Compound & Method & Excess volume per area, ΔV/A [Å] & Shortest Al-Al contact [Å] & Minimum Al–Os separation [Å] & Shortest Os-Os contact [Å] \\
\hline
the antiphase boundary on (3 1 0) with displacement vector 1/2[1 -1 1] in CsCl-type OsAl & r²SCAN & 0.09 & 2.74 & 2.52 & 2.60 \\